Simulation summary

PbCdSTe [I-4m2, tetragonal] / SevenNet-l3i5 (machine-learned potential) / E_f: -0.37 eV atom⁻¹
Co9InSn2 [P-3m1] / r²SCAN (remark: doubtful: it includes the strain energy of another functional's geometry) / E_f: 0.14 eV atom⁻¹
Ta6GeSb [Pm-3, cubic] / r²SCAN / E_f: -0.16 eV atom⁻¹
In3NP2 [P3m1, trigonal] / r²SCAN / E_f: -0.12 eV atom⁻¹
MgSc5Ni3Au3 [Imm2, orthorhombic] / PET-OMat-S (machine-learned potential) / E_f: -0.60 eV atom⁻¹
AgIn4I5 [R-3m] / HSE / E_f: -0.53 eV atom⁻¹
Y5CuIn4 [P4/mmm] / PET-OMat-S (machine-learned potential) / E_f: -0.46 eV atom⁻¹
Ta2FeCu [P4/mmm, tetragonal] / HSE / E_f: 0.16 eV atom⁻¹
Zr4NiSi4 [C2/m, monoclinic] / AM05 (remark: doubtful: it includes the strain energy of another functional's geometry) / E_f: -1.03 eV atom⁻¹
VNi2Pb [P2_1/m, monoclinic] / GGA-PBEsol / E_f: 0.10 eV atom⁻¹
Zr4Cu3Ni5Sn4 [P-43m] / vdW-DF2 / E_f: -0.27 eV atom⁻¹
Ti3Pt [Pm-3m, cubic] / DFT-LDA / E_f: -0.52 eV atom⁻¹
CrTi2NbN4 [R3m, rhombohedral] / GGA-PBEsol / E_f: -1.42 eV atom⁻¹
WSn3S5Se3 [Cm] / r²SCAN / E_f: -0.42 eV atom⁻¹
Ni5InP [P4/mmm, tetragonal] / DFT-LDA / E_f: -0.39 eV atom⁻¹
WTe2 [P63/mmc] / DFT-LDA (remark: doubtful: it includes the strain energy of another functional's geometry) / E_f: 0.02 eV atom⁻¹; vs lab value: WTe2 (Pmn21): formation enthalpy -38 kJ/mol (single crystal, 298.15 K, fluorine combustion calorimetry)